Calculations on β-NiC2O4 with r²SCAN+rVV10 yield a total magnetic moment per atom of 0.00 μ_B/atom. Calculations on orthorhombic Er5As4Se [Immm, no. 71] with r²SCAN+rVV10 yield a bulk modulus K of 90 GPa. Calculations on tetragonal KLiSe [P4/nmm, no. 129] with r²SCAN yield a D_calc of 2.84 g/cm3, an energy relative to competing phases of -48 meV atom⁻¹ and a cohesive energy of the solid of 3.06 eV atom⁻¹. Calculations on a (101)-oriented surface of tetragonal Ti4NbSiSb2 [I4/mcm, no. 140] with r²SCAN yield a surface energy per unit area of 1.62 J/m^2.